Calculated properties

1. adsorbed Co monomer on Ir(111) stretched biaxially by 3%: transition-state theory on RPBE with r2SCAN+rVV10's prefactor (remark: not checked against measurements) per-path rate constant for hopping in the lowest-barrier direction at 25 °C 1.6e+07 s⁻¹, per-path rate constant for hopping in the lowest-barrier direction at 100 °C 1.8e+08 s⁻¹, per-path rate constant for hopping in the lowest-barrier direction at 250 °C 3e+09 s⁻¹, per-path rate constant for hopping in the lowest-barrier direction at 400 °C 1.4e+10 s⁻¹